When the etch step *CuCl + *Cl → CuCl2(g) (the Cu is an adatom, and takes Cl from the terrace) on Cu(111) with 1.1 Cl/nm² on the terrace (surface unit cell of 0.88 nm²) is calculated with RPBE//r²SCAN+rVV10 (remark: not checked against measurements; a higher saddle may lie on the way; the saddle may be that of another motion), the activation barrier is 0.20 eV and the energy barrier of the back reaction from the adsorbed products is 0.47 eV.

When a C atom (bonded to 2 H and 2 C; C-C 1.52 Å) of gaseous butylamine (BuNH2) (single molecule in vacuum) is calculated with r²SCAN+rVV10, the carbon–hydrogen bond length is 1.10 Å.

When an O atom (bonded to 1 In and 2 Zn; to 1 In and 3 Zn without the defect; 2.12 Å from the defect) at an O vacancy (charge +2; the missing O was bonded to 2 In and 1 Zn; nearest metals In at 2.0 Å, In at 2.1 Å, Zn at 2.8 Å, Zn at 3.5 Å and Ga at 3.6 Å) in InGaZnO4 in the amorphous phase is calculated with r²SCAN (remark: not checked against measurements; a learned potential made the glass; includes a lasting rearrangement of the glass; without the cell's charged background, about 0.2 eV higher per unit of positive charge; with the core hole its sign may differ), the initial-state chemical shift of the O 1s binding energy from its mean in the defect-free film is -0.50 eV and the initial-state contribution to the O 1s binding energy shift, referenced to the same atom with no defect present is 0.51 eV.

When an isolated neutral V–Zn atom pair (lowest-energy state found, with respect to the isolated atoms) is calculated with scalar-relativistic ωB97M-V (remark: not checked against measurements), the interatomic potential at 0.25 Å is 7525.4 eV, the interatomic potential at 0.3 Å is 4861.9 eV, the interatomic potential at 0.35 Å is 3320.2 eV, the interatomic potential at 0.4 Å is 2368.4 eV, the interatomic potential at 0.45 Å is 1661.7 eV and the interatomic potential at 0.5 Å is 1167.8 eV.

We ran ωB97M(2)//PBE0-D3(BJ) on the gas-phase reaction InHMe2 → InHMe + Me (remark: not checked against measurements) and found that its BDE_298 is 272.0 kJ/mol.

We ran rev-vdW-DF2 on a layer of atomic F on the Al/Sc-terminated Al3Sc(111) surface (fluorine coverage 4.6 nm⁻²) (remark: this method missed its lab check on pure metals) and found that its mean adsorption energy per F atom (F taken from gaseous HF minus ½ H2, negative if exothermic) is -1.80 eV.

When the reaction Ru(tmm)(CO)3 → Ru(tmm)(CO)2* + CO* (Ru(tmm)(CO)3 = tricarbonyl(trimethylenemethane)ruthenium) at a full inhibitor layer of butylamine (bound by BuNH2 → C4H10N* + ½ H2; 5.6 per nm²) on bare TiN(100) (1.78 nm² cell, gas at 10 Pa) is calculated with transition-state theory on optB88-vdW//r²SCAN+rVV10 (remark: not checked against measurements; from a constrained structure, not a true saddle; its electronic state is in doubt; with estimated vibrations), the log10[k(250 °C)/s⁻¹] for the adsorbed precursor state reacting is -27.3.

When the reaction SiF2(NH2)2(g) + e⁻ → SiF(NH2)2⁺(g) + F(g) + 2e⁻ is calculated with PBE0-D3(BJ)//ωB97X-D3(BJ) (remark: not checked against measurements), the thermochemical threshold at 0 K is 13.21 eV.

We ran PBEsol + non-self-consistent spin-orbit coupling on rescaled r²SCAN geometries on a freestanding [10-10]-oriented nanowire, 0.46 nm in diameter, of WC (tungsten monocarbide) (P-6m2) (8 atoms per unit cell, composition W4C4, T = 300 K, transport along the wire axis) (remark: not checked against measurements; partly reconstructed from the ideal cut) and found that its ballistic conductance at -0.2 eV relative to the Fermi level is 0.738 G₀, its ballistic conductance at -0.1 eV relative to the Fermi level is 0.0244 G₀, its ballistic conductance at +0.1 eV relative to the Fermi level is 0.0331 G₀ and its ballistic conductance at +0.2 eV relative to the Fermi level is 0.620 G₀.

When the gas-phase reaction Mn(MeCp)(CO)3 + NH3 → Mn(NH2)(CO)3 + MeCpH is calculated with transition-state theory on ωB97M-V//PBE0-D3(BJ) (remark: not checked against measurements; the saddle lies below the separated products; the barrier from the reactants' complex may be much higher), the log10(k′/s⁻¹), with k′ the pseudo-first-order rate constant at 100 Pa co-reactant and 200 °C is -23.6, the log10(k′/s⁻¹), with k′ the pseudo-first-order rate constant at 100 Pa co-reactant and 300 °C is -19.0 and the log10(k′/s⁻¹), with k′ the pseudo-first-order rate constant at 100 Pa co-reactant and 400 °C is -15.8.

When Ta at the (11-21)[1-100] symmetric tilt grain boundary in hcp Ru (substituting for Ru on the boundary plane, one solute atom per 0.84 nm²) is calculated with r²SCAN (remark: this method missed its lab check), the E_seg vs. substitutional solute in bulk Ru (E_seg < 0: segregation favored) is -0.24 eV.

We ran harmonic transition-state theory on optB88-vdW//rev-vdW-DF2 on the surface step MoO2Cl2* + H* ⟶ MoO2Cl* + HCl* on Mo5Si3(110) terminated by Si (remark: the same calculation in rev-vdW-DF2 missed its lab check on barriers) and found that its log10 k_fwd (s⁻¹ per site, unit coverages) at 200 °C is -1.1, its log10 k_fwd (s⁻¹ per site, unit coverages) at 300 °C is 1.8, its log10 k_fwd (s⁻¹ per site, unit coverages) at 400 °C is 3.8 and its log10 of the reverse rate constant in s⁻¹ at 300 °C, per site at unit coverages is 9.0.

When HfCl4 adsorbed on a full inhibitor layer of bis(dimethylamino)dimethylsilane (bound by SiMe2(NMe2)2 → SiC6H17N2* + ½ H2; 1.2 per nm²) on bare Pt(111) surface (1.67 nm² surface unit cell) is calculated with transition-state theory on optB88-vdW//r²SCAN+rVV10 (remark: not checked against measurements; with estimated vibrations), the Arrhenius activation energy of molecular desorption at 250 °C is 2.43 eV, the log10[k_des,mol (s⁻¹)] at 150 °C is -11.8, the log10[k_des,mol (s⁻¹)] at 250 °C is -6.2 and the log10[k_des,mol (s⁻¹)] at 350 °C is -2.5.

We ran r²SCAN+rVV10 on one K atom on suspended single-layer 1H-WSe2 with a vacancy cluster of one W plus its six nearest-neighbour Se atoms (at its adsorption site) (remark: this method missed its lab check) and found that its atom–sheet distance, measured from the sheet's mid-plane is 2.35 Å.

When the reaction NbBr2⁺(g) → NbBr(g) + Br⁺(g) is calculated with ωB97M-V//ωB97X-D3(BJ) (remark: not checked against measurements), the dissociation energy D_0 is 8.03 eV.

We ran PBEsol ΔSCF on r²SCAN geometries on the complex formed by the hydrogen interstitial and a substitutional carbon impurity at the silicon site in β-trisilicon tetranitride (P6_3/m) (charge -1, atom: C with 1 H at 1.09 Å and 3 N at 1.48 to 1.54 Å, part of the defect) (remark: such values missed their lab check) and found that its C 1s XPS chemical shift vs. C on the Si site (q = 0) is -1.97 eV.

We ran r²SCAN on the complex formed by the hydrogen interstitial and a vacant oxygen site in monoclinic hafnium(IV) oxide (P2_1/c) (charge -1, at a 4-fold site of O, C1 symmetry, local vibrational mode: the 2nd highest of 3) and found that its harmonic vibrational frequency is 1138 1/cm, its harmonic wavenumber with deuterium substituted for the hydrogen atom of the defect is 845 1/cm and its harmonic LVM frequency with one ¹⁶O located 2.22 Å from the defect H replaced by ¹⁸O is 1136 1/cm.

We ran PBE0-D3(BJ) on r²SCAN+rVV10 geometries on the reaction Si-O + H2O → Si-OH + H-O of one molecule with one Si-O bond in Si4O5N2 glass (scissile bond 1.67 Å, one site picked for low product energy, Si reaction center bound to 3 O and 1 N, departing O bound to 2 Si at 91° from the scissile bond) (remark: barely checked against measurements; a learned potential made the glass; probably about 0.2 eV too low, to judge by coupled cluster on molecules; the highest of 3 saddles) and found that its relative TS energy ΔETS (w.r.t. the gas-phase reactant and guest-free glass) is 0.51 eV and its ETS − E(lowest state of the molecule beside the bond) is 1.10 eV.

When a C atom (in C10H18HfNO; bonded to 3 H and C; one of 2 alike) of the adsorbed product of the step O-Hf(C5H5)(NMe2)2* + iPrOH → O-Hf(C5H5)(NMe2)(OiPr)* + HNMe2 (earlier: HfCp(NMe2)3 binds at O-H and loses NMe2 as HNMe2) on α-cristobalite SiO2 (101) with silanol number αOH = 4.9 nm⁻² (single silanols) (adsorbate coverage of 0.61 per nm²) is calculated with r²SCAN ΔSCF on r²SCAN+rVV10 geometries (remark: not checked against measurements; the product may have lower forms), the core-level C 1s binding-energy shift (relative to C bonded to 3 H and C in gaseous iPrOH) is -0.52 eV, the initial-state part of the C 1s shift (relative to C bonded to 3 H and C in gaseous iPrOH) is 0.49 eV and the final-state (screening) part of the C 1s shift (relative to C bonded to 3 H and C in gaseous iPrOH) is -1.01 eV.

When the gas-phase dissociative ionization e⁻ + SnH2(NH2)2 → SnH2(NH2)⁺ + NH2 + 2 e⁻ is calculated with CCSD(T)//ωB97X-D3(BJ) (remark: not checked against measurements), the thermochemical threshold at 0 K is 10.09 eV.

When a substitutional oxygen impurity at the phosphorus site in zinc-blende aluminum monophosphide is calculated with r²SCAN (remark: this charge state isn't settled), the distance between O and its nearest neighbor Al in the 0 charge state is 1.93 Å, the magnitude of the O displacement from its lattice site for defect charge 0 is 0.57 Å, the distance between O and its nearest neighbor Al in the -1 charge state is 1.85 Å and the magnitude of the O displacement from its lattice site for defect charge -1 is 0.80 Å.

When GeTe (germanium(II) telluride) (R3m) (polar rhombohedral structure, in tension along [10-10], other stresses relaxed) is calculated with r²SCAN, the minimum eigenvalue of the acoustic tensor at 2.1% tensile strain is 4.9 GPa.

We ran optB88-vdW//rev-vdW-DF2 on a (210)-oriented surface of CoSi2 (cobalt disilicide) (Fm-3m) (outer planes as cut: Co/Si2/Co/Si2 at depths of 0.0/0.6/1.2/1.8 Å) (remark: not checked against measurements) and found that its work function Φ is 4.7 eV. Experimentally, CoSi2 (Fm-3m) has a work function of 4.55 eV (polycrystal).

We ran RPBE on r²SCAN geometries on S replacing Ta at the peak of the γ-surface path for a 1/2[1-11] displacement on (110) in Ta (elemental tantalum) (Im-3m) (remark: not checked against measurements; a lower structure may be missing) and found that its segregation energy at the site closest to the fault plane (negative = bound) is -0.662 eV.